Compound; Space group; System; Theory; Result
rhombohedral K2BiSbO6; R3; (10-10)-plane biaxial strain: -3%; PBE; calculated band-gap energy 1.54 eV
orthorhombic SrFe2OS2; Pmmn; -; PBEsol; volume 18.1 Å³ per atom